We ran r2SCAN on CaCdNb4O12 (space group C2/m) and found that its formation energy is -2.87 eV/atom.
When ordered Hf0.5Ti2.5Ni2Zn (space group I4/mmm) is calculated with r2SCAN, the formation energy is -0.30 eV/atom.
We ran r2SCAN+D3(BJ) on VMoRu (space group P4/nmm) and found that its formation energy is -0.14 eV/atom.
When Ti4TaAl5 (space group P2/m) is calculated with HSE06 (remark: doubtful: it includes the strain energy of another functional's geometry), the formation energy is -0.43 eV/atom.
When Sb2Si2O7 (space group C2/m) is calculated with BEEF-vdW, the formation energy is -2.07 eV/atom.
When Rb2TeO2F4 (space group C2/m) is calculated with r2SCAN+D4, the formation energy is -2.27 eV/atom.
We ran HSE06 on CaFe2SiP (space group I4mm) (remark: doubtful: it includes the strain energy of another functional's geometry) and found that its formation energy is -0.14 eV/atom.
When Zr4Nb4Ni (space group I4/mmm) is calculated with HSE06, the formation energy is 0.19 eV/atom.